Simulation summary

[r²SCAN] PdAu₇ (Fm3̄m, cubic), neutral Pdᵢ, 32-atom cell: maximum atomic displacement in the host lattice = 0.652 Å
[r2SCAN+rVV10] MnGeCl₄ (C2/m, monoclinic), neutral Cuᵢ, 36-atom cell: maximum atomic displacement in the host lattice = 0.441 Å